DFT results

Within r2SCAN+rVV10, HoBiBr6 [C2, #5] is found to have a volume of 34.6 Å^3/atom.

Within r2SCAN meta-GGA, Ce2Co2Ge2C [C2/m] is found to have a distance between the nearest cobalt and carbon atoms of 1.77 angstrom, a distance between the nearest cobalt and germanium atoms of 2.39 angstrom and a distance between the nearest cerium and carbon atoms of 2.67 angstrom.

Ba2In4GaAl3 [P-4m2, #115] was studied in r2SCAN meta-GGA, where its magnitude of the Ga quadrupole coupling constant equals 26.1 MHz and its highest zero-field quadrupole resonance frequency of the Ga nuclei equals 13.1 MHz.

RbNb(AsO4)2 [C2/m] was studied in r2SCAN meta-GGA, where its m*h (19° off [10−1]) equals 3.0 m_e, its hole effective mass along the b axis equals 5.0 m_e and its m*h (18° off [101]) equals 13 m_e.